## Ta2TiHfGe2(100) (I4mm), d_slab = 7.6 Å
r2SCAN+SOC results
calculated band gap: 0.00 eV

## TaTlSe3 (Pnma)
DFT (r2SCAN) results
calculated band gap: 0.54 eV